Simulation summary

DFT-PBEsol gives ordered Mg0.5Zn0.5O (P-3m1, trigonal) (+2.4% uniaxial strain along [11-20], other dimensions held) (remark: without LO-TO splitting) a highest phonon wavenumber at q = 0 (without LO–TO splitting) of 623 1/cm.

DFT-PBEsol predicts that MgPbS2 (Pmmn) (-2% uniaxial strain along [100]) has a lowest zone-center optical phonon frequency (negative if imaginary) of -81.84 1/cm, a mean electronic dielectric constant ε∞ of 9.642 and a zero-frequency electronic refractive index (directional average) of 3.105.

optB88-vdW predicts that BaSrPt2O6 (P-6m2, hexagonal) (remark: doubtful: it includes the strain energy of another functional's geometry) has a formation energy of -1.80 eV per atom.

PBE+D3(BJ) gives Ag2As2S3Te3 (Cm, monoclinic) an electronic density of states at the Fermi level N(EF) of 0.176 states/eV per atom.

r2SCAN+SOC gives wurtzite indium antimonide (started as wurtzite) (remark: doubtful) a GH of 21.16 GPa, an isotropic Young's modulus in the Voigt–Reuss–Hill (VRH) scheme of 54.58 GPa, an elastic constant C11 of 74.28 GPa, an elastic constant C12 of 31.95 GPa, an elastic constant C13 of 22.17 GPa and an elastic constant C33 of 88.46 GPa. As measured, InSb (F-43m) has a shear modulus of 23 GPa (isotropic average). As measured, InSb (zincblende, F-43m) has a Young's modulus of 61.9 GPa (isotropic polycrystal average).

DFT (LDA) gives CoNi3SiGe3 (Pm, monoclinic) an electronic DOS in a window of about ±0.2 eV centered on the Fermi energy of 0.297 states/eV per atom.

HSEsol gives ordered In0.6Al0.4Sb (Imm2, orthorhombic) a calculated minimum direct band gap of 1.055 eV.

PBE+D3(BJ) predicts that an atomically thin sheet of Sb2SeTe2 (-1.5% biaxial strain in its plane) (remark: doubtful) has an ionization energy of 4.73 eV.